First-principles data

HSE06 gives Nb on Hf's site next to S on O's site in monoclinic HfO2 (P21/c) (remark: Nb_Hf–S_O(+7) may not be converged; the host may rearrange around S_O(+6); S_O(+6) may not be converged; a level of Nb_Hf–S_O may be missing) a pair binding energy (Nb(Hf)[+] + S(O)[6+] -> (Nb(Hf)–S(O))[7+], positive if bound) of -1.40 eV.